Computed values

[WC] Zn₅Ga [P-6m2, hexagonal], uniaxially strained by -1.5% along [1-100]: uniaxial stress (tension positive) = -1.998 GPa
[GGA-PBEsol] Ni₃Cu₂Al₅ [P4/mmm, tetragonal], uniaxially strained by -1.5% along [110]: uniaxial stress (tension positive) = -2.978 GPa
[r²SCAN] RbAu₃S₂ [C2/m, monoclinic], uniaxially strained by -2.25% along [010]: uniaxial stress (tension positive) = -3.689 GPa
[GGA-PBEsol] LaCu₂Si₂ [I4/mmm, tetragonal], uniaxially strained by +3% along [110] (remark: doubtful): uniaxial stress (tension positive) = 3.872 GPa
[GGA-PBEsol] CdZnW2O8 [P2], +2.4% uniaxial strain along [100], other dimensions held: uniaxial stress (tension positive) = 4.620 GPa
[GGA-PBE] cubic WO₃, uniaxial ε_[110] = -3%, ε⊥ = 0: uniaxial stress (tension positive) = -12.71 GPa
[GGA-PBEsol] Co₃NiCu [R3m, rhombohedral], uniaxially strained by +0.8% along [0001] (remark: doubtful): uniaxial stress (tension positive) = 2.765 GPa
[GGA-PBEsol] CrCuSeTe [P3m1, trigonal], uniaxially strained by +0.8% along [0001] (remark: doubtful): uniaxial stress (tension positive) = 0.254 GPa
[GGA-PBEsol] MgTiCo₆C₂ [P4/mmm, tetragonal], uniaxial ε_[100] = +2%, ε⊥ = 0: uniaxial stress (tension positive) = 8.377 GPa
[GGA-PBEsol] Li₄CuAsF₃ [P6/mmm, hexagonal], uniaxially strained by +0.75% along [0001] (remark: doubtful): uniaxial stress (tension positive) = 0.690 GPa
[GGA-PBEsol] V2Co3Cu3 [C2/m], -3% uniaxial strain along [001] (remark: doubtful): uniaxial stress (tension positive) = -4.283 GPa
[LDA] Pb₃CdSeTe₃ [Pmmm, orthorhombic], uniaxially strained by -2.4% along [010]: uniaxial stress (tension positive) = -3.476 GPa
[SevenNet-l3i5 (machine-learned potential)] Ge2BiSb3Te8 [Cm], +3% uniaxial strain along [010], other dimensions held: uniaxial stress (tension positive) = 1.438 GPa
[r²SCAN] Sn₂GeTe₃ [P-3m1, trigonal], uniaxially strained by +1% along [0001]: uniaxial stress (tension positive) = 0.266 GPa
[GGA-PBEsol] CuIn₃As₂Se₂ [P-4m2, tetragonal], uniaxially strained by +3% along [110] (remark: doubtful): uniaxial stress (tension positive) = 1.397 GPa
[GGA-PBEsol] BaIn₂ [P4/nmm, tetragonal], uniaxially strained by -4.5% along [110]: uniaxial stress (tension positive) = -2.487 GPa